Calculated properties

Compound	Space group	Functional	Energy relative to the composition-weighted average of LaHCl2 and LaFCl2 in their P63/mmc forms [meV per atom]
La4HF3Cl8	Imm2	HSE06+D3	2.425